compound & symmetry & method & electron effective mass [electron masses] \\
\hline
Ag2CdSiSe4 & Pmn21, #31 & PBEsol & 0.08 \\
BaCuBSe3 & C2/m, #12 & r2SCAN & 0.44 \\
NbRhSi & F-43m, #216 & WC & 0.17 \\
YAgTeSe & Cmm2, #35 & TASK & 0.39 \\
NaK3TiS4 & P-43m & LAK & 1.32 \\
Ba2YAu5S6 & C2/m, #12 & r2SCAN & 0.48 \\
Tl2H2I3Br & Fmm2 & PBEsol & 0.24 \\
BeZnSi2P4 & I-4, #82 & AK13 & 0.42 \\